Calculated properties

hybrid DFT (HSE06) gives a bismuth dopant on a tin site (BiSn) in cassiterite (SnO₂) (charge 0, spin 1/2, about D2h symmetry, nucleus: Sn with 6 O at 2.05 to 2.08 Å, 3.25 Å from the atom with the most spin, mean of 2 alike) (remark: the isotropic part lacks core polarization) a Fermi contact term of the ¹¹⁹Sn hyperfine interaction of -143 MHz and an anisotropic part (A∥ − a)/2 of the ¹¹⁹Sn hyperfine interaction of 0.93 MHz.